Simulation summary

compound, symmetry, case, functional, remark, result
Nb2WCo8Al intermetallic, #160, -, r2SCAN, -, N(E) within ~0.4 eV of E_F 1.298 states/eV per atom
NbMo4 intermetallic, #87, "tantalum-for-niobium substitution, 1-in-5 replacement", MS0, -, N(E) within ~0.4 eV of E_F 0.507 states/eV per atom
CsReCl6 (cesium rhenium chloride), #148, -, r2SCAN, -, volume 28.7 Å^3/atom
BaHfAu2Ga2 intermetallic, #187, "(11-20) face, film 6.7 angstroms in thickness", HSE06, -, calculated band gap E_g 0.00 eV
GaTaO4, C2/m, -, PBEsol, -, volume 12.5 Å^3/atom
PdAu4Sn, P-1, -, PBEsol+DMFT, -, long-time d-shell moment in the paramagnet (maximum over sites) 0.016 μ_B; largest instantaneous d-shell magnetic moment 0.629 μ_B; quasiparticle mass enhancement 1.008
AgAuAs2O4, #6, -, OFR2, doubtful: it includes the strain energy of another functional's geometry, heat of formation -0.64 eV atom⁻¹
elpasolite-type K2LiFeF6, #225, "chlorine-for-fluorine substitution, 1-in-24 replacement", HSE06, -, calculated largest gap near E_F 4.554 eV; calculated ε(lowest unoccupied) − ε(highest occupied) 4.554 eV; total spin magnetic moment of the cell 20 μ_B; largest local spin magnetic moment μ_spin 4.259 μ_B
Fe13Si2, C2/m, "(001) surface, 14.0 Å film", r2SCAN, -, N(E) within ~0.2 eV of E_F 0.656 states/eV per atom; spin polarisation in the vicinity of the Fermi level -46.51 %; largest local spin magnetic moment μ_spin 3.158 μ_B
PtNb2S6, C2/m, "sheet, 2 layers", r2SCAN+rVV10, doubtful, work function 5.73 eV
Au6Ag2Ge (gold silver germanide), #65, "(010) face, film 14.1 angstroms in thickness", EV93, -, N(E) within ~0.2 eV of E_F 0.355 states/eV per atom
MgZnTe2, Pna21, "(010) surface, 4.4 Å film", HSE06, -, average distance from each atom to its closest neighbor 2.621 Å; film thickness measured between the outermost atomic centers 2.778 Å; minimum interatomic distance 2.583 Å
ZrSnPt3Se10 (zirconium tin platinum selenide), #156, "bismuth-for-selenium substitution (site 7 of 10), 1-in-30 replacement", GFN1-xTB (tight binding), -, N(E) within ~0.4 eV of E_F 0.419 states/eV per atom
Ba2CaScTi2O9, #164, -, r2SCAN, doubtful: the cell and its end members may not have kept one structure, excess enthalpy over a mechanical mixture of P-3m1 Ba3ScTi2O9 and P-3m1 Ca3ScTi2O9 8.270 meV/atom
La4PdPt3Si4, C2, -, r2SCAN, -, mean interatomic distance between palladium and its 3 nearest neighbouring atoms 2.484 Å; mean interatomic distance between platinum and its 3 nearest neighbouring atoms 2.442 Å
PbMn2O6 (lead manganese oxide), #162, -, r2SCAN, not the ground state, shear modulus (VRH average) 89.96 GPa; Young's modulus E in the Hill approximation 232.4 GPa; second-order elastic constant C11 342.6 GPa; second-order elastic constant C12 133.6 GPa; second-order elastic constant C13 125.3 GPa; second-order elastic constant C33 245.7 GPa
ordered In0.625Al0.375As, #160, "sulfur-for-arsenic substitution (site 3 of 8), 1-in-24 replacement", HSE06, -, calculated largest gap near E_F 0.648 eV; calculated ε(lowest unoccupied) − ε(highest occupied) 0.000 eV
Ba5Bi2O2, P4/mmm, "Se substituting for Bi (12-fold site), 1 in 8", vdW-DF-C09, doubtful: it includes the strain energy of another functional's geometry, energy of substitution -0.46 eV
Pt5Zn intermetallic, #123, "(101) face, film 10.7 angstroms in thickness", vdW-DF3-opt2, -, work function 5.36 eV
Mg3Zn18S9P2Te10, #8, near pair, HSE06, doubtful: it includes the strain energy of another functional's geometry, energy of the pair relative to the two isolated defects -0.015 eV
RuPdP (ruthenium palladium phosphide), #216, -, r2SCAN, -, volume 14.3 Å^3/atom
HfZrVSe6, R3, -, HSE06+D3(BJ), doubtful: it includes the strain energy of another functional's geometry, heat of formation -1.25 eV atom⁻¹
CoTi2S4 (cobalt titanium sulfide), #12, "(001) face, film 5.1 angstroms in thickness", r2SCAN, -, work function 5.13 eV
LaPtPdIn intermetallic, #186, "(10-10) face, film 12.0 angstroms in thickness", HSE06, -, calculated band gap E_g 0.00 eV
Bi3GaO6 (bismuth gallium oxide), #14, -, SevenNet-l3i5 (machine-learned potential), -, volume 14.3 Å^3/atom
BiSbS2I2, #31, "nanosheet, 1-layer", rev-vdW-DF2, "doubtful: the k-points may have missed a band edge, or a crossing of bands", hole effective mass (harmonic mean over directions) 0.844 m_0
HfMn4In intermetallic, #216, -, PBEsol+DMFT, -, long-time d-shell moment in the paramagnet (maximum over sites) 0.993 μ_B; largest instantaneous d-shell magnetic moment 2.251 μ_B
Ti5NbCo6 intermetallic, #71, "(010) face, film 9.7 angstroms in thickness", N12, -, work function 3.96 eV
Al7P3As4, P1, "neutral As-on-P antisite (site 3 of 3), 28-atom cell, from the pure elements", revTPSS, doubtful: it includes the strain energy of another functional's geometry, formation energy E_f 0.28 eV
Al2B4N5P, #146, "nanosheet, N = 2 layers", LDA, doubtful, valence band maximum below the vacuum level 5.65 eV
V4CoOs3 intermetallic, #229, -, HSE06, doubtful: it includes the strain energy of another functional's geometry, heat of formation -0.43 eV atom⁻¹
CaSnF6, Fm-3m, "(001) surface, 4.2 Å film", PBEsol, -, valence band maximum below the vacuum level 8.95 eV